Calculated properties

crystal	space group	system	theory	net magnetic moment μ [μB per atom]
CdMnTe2 (cadmium manganese telluride)	Cm	uniaxially strained by +2.4% along [010]	GGA-PBEsol	0.00